Calculated properties

PBEsol ΔSCF on r²SCAN geometries gives $\mathrm{N_{O}}$-$\mathrm{P_{Ge}}$ in quartz-type GeO$_2$ (charge 0, atom: Ge with 1 N at 1.76 Å and 3 O at 1.77 to 1.78 Å, 1.8 Å from the defect) (remark: such values missed their lab check) a change in germanium 2p binding energy from its perfect-crystal value of -0.58 eV.
HSE06 ΔSCF on r²SCAN geometries gives $\mathrm{Be_{Si}}$-$\mathrm{Ge_{Si}}$ in 4H-SiC (4H polytype, charge -2, on the Si site with 4 C at 1.89 to 1.90 Å, atom: Ge with 4 C at 1.91 to 1.98 Å, part of the defect) (remark: such values missed their lab check) a Ge 2p BE shift referenced to the germanium-on-silicon defect with charge 0 of -0.98 eV.
PBEsol ΔSCF on HSE06 geometries predicts that a Ge atom (bonded to 1 H at 1.66 Å and 4 Ge at 2.43 to 2.78 Å; bonded to the added H; 6.8 Å into the Ge from the interface) at interstitial H (charge -1; 7.8 Å into the Ge from the interface) in a stack of GeO2 on Ge(001) (remark: atoms' shifts narrowly missed their lab check; one small model of the interface) has a Ge 2p BE shift (zero at the mean line inside defect-free Ge) of -0.43 eV, a Ge 2p ΔBE (initial-state part, ref. mean BE inside the Ge without the defect) of -0.47 eV and a total minus initial-state Ge 2p binding energy shift, both relative to the interior average of the defect-free Ge of 0.04 eV.
r²SCAN ΔSCF gives $\mathrm{Ge_{Y}}$-$\mathrm{Si_{Y}}$ in cubic Y$_2$O$_3$ (charge -2, on the Y site with 6 O at 2.25 to 2.33 Å, atom: Ge with 2 O at 1.95 to 1.97 Å and 1 Si at 2.58 Å, part of the defect) (remark: such values missed their lab check) a Ge 2p BE shift referenced to the germanium-on-yttrium defect with charge +1 of -2.88 eV, a Ge 2p initial-state CLS vs. Ge_Y (q = +1) of -2.40 eV and a final-state screening term in ΔE$_B$(Ge 2p) relative to Ge_Y(q = +1) of -0.48 eV.
r²SCAN ΔSCF on HSE06 geometries gives a Ge atom (bonded to 3 Si at 2.40 to 2.67 Å and 1 Ge at 2.52 Å; 2.1 Å from the defect's centre; 6.0 Å into the Si0.5Ge0.5 from the interface) at a Ge vacancy (charge -2; 4.9 Å into the Si0.5Ge0.5 from the interface) in a stack of pseudomorphic Si0.5Ge0.5 on Si(001) (remark: atoms' shifts narrowly missed their lab check; one small model of the interface) a Ge 2p binding energy minus its average over interior sites of the Si$_{0.5}$Ge$_{0.5}$ without the defect of -0.89 eV.
HSE06 ΔSCF on r²SCAN geometries predicts that $\mathrm{Ge_{Zr}}$-$\mathrm{Ti_{Zr}}$ in monoclinic ZrO$_2$ (charge -2, atom: Ge with 3 O at 1.92 to 2.02 Å, part of the defect) (remark: such values missed their lab check) has a Ge 2p BE shift referenced to the germanium-on-zirconium defect with charge 0 of -2.14 eV.